Computed values

With DFT (r2SCAN), we obtain for a Ru dopant on a Hf site in NaCl-type HfC (on 1 of 16 sublattice sites) an a of 4.620 Å, a mean dopant–neighbour distance over the 6 closest atoms of 2.312 Å and a ΔV_atom/V_atom of -1.336 %.
With DFT (r2SCAN), we obtain for Cl substituting for O (next to 1 Hf and 1 Zr) in Ba3Hf2ZrO9 (P-3m1) (1 in 18) an a of 5.968 Å, a c-axis length of 7.353 Å, a mean dopant–neighbour distance over the 2 closest atoms of 2.533 Å and a ΔV_atom/V_atom of 3.509 %.
Calculations on Al substituting for Fe in PdFeCl4 (I-4) (1 in 4) with DFT (r2SCAN) (remark: doubtful) yield an a of 7.118 Å, a c-axis length of 6.303 Å and a mean dopant–neighbour distance over the 4 closest atoms of 2.163 Å.
Calculations on Ta substituting for V (13-fold site) in V3Pd2 (I4/mmm) (1 in 15) with DFT (r2SCAN) yield an a of 3.002 Å, a c-axis length of 15.66 Å, a mean dopant–neighbour distance over the 13 closest atoms of 2.788 Å and a ΔV_atom/V_atom of 1.521 %.
Calculations on a Na dopant on a Ca site in monoclinic CaGe3S4 (Pm) (on 1 of 4 sublattice sites) with rVV10 yield an a of 4.114 Å, a unit-cell parameter b of 3.827 Å, a c-axis length of 11.33 Å, a mean dopant–neighbour distance over the 6 closest atoms of 2.883 Å and a ΔV_atom/V_atom of -0.485 %.
With DFT (r2SCAN), we obtain for Au substituting for Ni (site 3 of 3) in CoPt2Ni (Cm) (1 in 12) an a of 5.408 Å, a unit-cell parameter b of 5.408 Å, a c-axis length of 11.34 Å, a mean dopant–neighbour distance over the 12 closest atoms of 2.731 Å and a ΔV_atom/V_atom of 1.218 %.
With DFT (r2SCAN), we obtain for a Cd dopant on an In site (site 1 of 3) in monoclinic Ag3In2GaSe6 (C2) (on 1 of 4 sublattice sites) an a of 8.571 Å, a unit-cell parameter b of 11.63 Å, a c-axis length of 13.60 Å, a mean dopant–neighbour distance over the 4 closest atoms of 2.647 Å and a ΔV_atom/V_atom of -0.445 %.
Calculations on Ge substituting for Sn (12-fold site) in Y2Sn3Sb (I41/amd) (1 in 12) with DFT (r2SCAN) yield an a of 4.317 Å, a c-axis length of 33.97 Å, a mean dopant–neighbour distance over the 12 closest atoms of 3.403 Å and a ΔV_atom/V_atom of -1.196 %.
With DFT (r2SCAN), we obtain for Ca3LaY3Te8 (R-3m) an a of 8.823 Å and a c-axis length of 21.92 Å.
Calculations on a W dopant on a Sc site in cubic Sc6Si2C (Fm-3m) (on 1 of 24 sublattice sites) with DFT (r2SCAN) yield an a of 8.719 Å, a mean nearest-neighbor distance d_NN of the dopant site of 2.212 Å and a ΔV_atom/V_atom of -1.443 %.
Calculations on a Cu dopant on a vanadium site (site 1 of 3) in monoclinic V5S8 (C2/m) (on 1 of 10 sublattice sites) with DFT (PBEsol) yield an a of 11.09 Å, a unit-cell parameter b of 6.494 Å, a c-axis length of 7.767 Å, a mean dopant–neighbour distance over the 6 closest atoms of 2.391 Å and a ΔV_atom/V_atom of 0.182 %.
Calculations on an O dopant on a N site in cubic Co3CdN (Pm-3m) (x_O = 12.5%) with DFT (PBEsol) yield an a of 3.789 Å, a mean dopant–neighbour distance over the 6 closest atoms of 1.935 Å and a ΔV_atom/V_atom of 0.445 %.